{"compound": "Bi2GeTe4", "space_group": "R-3m", "method": "HSE06 with spin-orbit coupling", "HSE06 band gap reduction due to spin-orbit coupling [eV]": 1.00}
{"compound": "CaBi2Te4", "space_group": "R-3m", "method": "HSE06 with spin-orbit coupling", "HSE06 band gap reduction due to spin-orbit coupling [eV]": 1.14}
{"compound": "B2 FeSi", "method": "HSE06 with spin-orbit coupling", "HSE06 band gap reduction due to spin-orbit coupling [eV]": 0.00}